Computed values

We ran PBEsol on Ba4O12Ru3Ti (R-3m) (at 5 gigapascals) and found that its average DOS within approximately ±0.4 eV of the Fermi level is 0.455 states/eV per atom, its DOS spin polarization near EF is -12.64 % and its maximum local spin moment is 0.734 μ_B. When 15R-SiC (R3m) (+0.75% shear strain between [11-20] and [1-100]) is calculated with GFN1-xTB (tight binding), the hole effective mass (harmonic mean over directions) is 0.881 m_0, the energy difference ΔE with respect to the unstrained lattice is 0.271 meV/atom and the shearing stress is 1.030 GPa. Experimentally, unstrained SiC (4H, P63mc) has a hole mass of 1 m_e (300 K).